compound	symmetry	system	functional	remark	result
β-Si3N4(0001) with 6.0 NH2 and 6.0 NH per nm²	-	band of the symmetric N-H stretch of weakly hydrogen-bonded NH2 bonded to Hf and Si (the lower in wavenumber of 2 such; one mode per cell) at the reacting site before the step N-HfCl(NH2)2* + NH3 → N-Hf(NH2)3* + HCl (earlier: HfCl4 binds at N-H and loses Cl as HCl, then NH3 replaces the grafted group's Cl with NH2, releasing HCl (twice)), 1.5 nm² cell	DFT (PBEsol)	such values missed their lab check in r2SCAN+rVV10	harmonic frequency 3261 cm-1
H/Si(110) (H-capped everywhere but the reacting site)	-	band of the Si-H stretch of SiH bonded to three Si (2 modes per cell) beside the reacting site before the step BH3(g) → BH2* + H* (at two bonded surface atoms (bare Si and bare Si)), in-plane cell area of 1.3 nm²	r2SCAN+rVV10	-	intensity-weighted band centre (harmonic) 2135 cm-1; anharmonic frequency (Morse estimate) 2055 cm-1; harmonic frequency of the deuterated isotopologue (D replacing H) 1535 cm-1
amorphous InGaZnO4 with a surface OH density of 6.9 nm⁻²	-	band of the symmetric W-O stretch of O bonded to Ga and W (mixed with the Ga-O stretch of O bonded to Ga and W; one mode per cell) at the reacting site after the step O-H* + O-WF5* → (O)2WF4* + HF (earlier: WF6 binds at O-H and loses F as HF), in-plane cell area of 1.2 nm²	DFT (PBEsol)	such values missed their lab check in r2SCAN+rVV10; one small patch, and a learned potential made the glass; the product may have lower forms	harmonic frequency 888 cm-1
bare Ir(111)	-	band of the bend of CH bonded to two C, Ir and Pt (mixed with the C-C stretch of CH bonded to two C and Pt; C-C stretch of CH2 bonded to C and Ir; the 3rd highest in wavenumber of 5 such; one mode per cell) at the reacting site after the step Pt(MeCp)Me3 → C9H15Pt* + H* (Pt(MeCp)Me3 dissociates at a C-H bond of the ring's methyl), 1.0 nm² cell	r2SCAN+rVV10	such values missed their lab check in r2SCAN+rVV10; the product may have lower forms	harmonic frequency 1195 cm-1
(101)-oriented alpha-cristobalite SiO2 with 4.9 Q3 Si-OH surface sites per nm²	-	band of the symmetric O-C stretch of CH bonded to two O (one mode per cell) at the reacting site after the step O-Ru(C5H5)* + HCOOH → O-Ru(O2CH)* + CpH (earlier: RuCp2 binds at O-H and loses Cp as CpH), in-plane cell area of 1.6 nm²	DFT (PBEsol)	such values missed their lab check in r2SCAN+rVV10; the product may have lower forms	harmonic frequency 1325 cm-1
wurtzite GaN	P63mc, No. 186	pair made of a Sc-for-Ga substitution and a N self-interstitial, charge -1, C1 symmetry, local vibrational mode: the 3rd highest of 5	HSE06 at r2SCAN's lattice	the structure may be metastable in r2SCAN; may lie within the host's longitudinal optical band	harmonic vibrational frequency 772 cm-1
pristine W(110)	-	band of the rock of CH3 bonded to Si (mixed with the rock of CH3 bonded to Si and W; the lower in wavenumber of 2 such; one mode per cell) at the reacting site after the step SiMe3(NMe2) → SiMe3* + NMe2*, in-plane cell area of 1.1 nm²	DFT (PBEsol)	such values missed their lab check in r2SCAN+rVV10; the product may have lower forms	harmonic frequency 696 cm-1
bare Ru(0001)	-	band of the skeletal bend at N bonded to two C and two Ru (mixed with the antisymmetric Ru-N stretch of N bonded to two C and two Ru; skeletal bend at Ru bonded to N and 9 Ru; the lower in wavenumber of 2 such; one mode per cell) at the reacting site after the step SiMe3* → SiMe2* + Me* (earlier: SiMe3(NMe2) dissociates at its bond to NMe2), 1.0 nm² cell	rev-vdW-DF2	such values missed their lab check in r2SCAN+rVV10; the product may have lower forms	harmonic frequency 399 cm-1